Computed values

Q: What does ωB97X-D3(BJ) give for gaseous MoCl3(OMe)⁻ (quartet, anion of: trichloro(methoxo)molybdenum)?
A: The zero-point energy is 1.219 eV.